Simulation summary

CuOPTh [P4/nmm], under biaxial strain of -2% in the (110) plane
functional: MACE-MPA-0 (machine-learned potential)
E(ε) − E(0): 8.167 meV atom⁻¹
⟨σ∥⟩ (tension positive): -4.245 GPa